{"compound": "amorphous Ga₂O₃ (a-Ga₂O₃)", "system": "Ga atom (neighbours O at 1.84, 1.89, 1.95, 1.97 and 2.20 Å; nearest metal Ga at 2.74 Å; 4.44 Å from the defect) at an O vacancy (charge +1; the missing O was bonded to 3 Ga; nearest metals Ga at 1.7 Å, Ga at 1.9 Å, Ga at 2.1 Å, Ga at 3.0 Å and Ga at 3.5 Å)", "method": "HSE06 on r²SCAN geometries", "remark": "not checked against measurements; a learned potential made the glass; this method's Ga and In couplings were 30 to 70% too small in two measured radicals; the isotropic part lacks core polarization; this form is never the stable one in HSE06", "a_iso for ⁶⁹Ga [MHz]": 66.1, "⁶⁹Ga principal HFCC (smallest in magnitude) [MHz]": 62.8, "gallium-69 principal hyperfine parameter A of intermediate magnitude [MHz]": 63.0, "largest-magnitude principal component of the gallium-69 hyperfine interaction [MHz]": 72.5}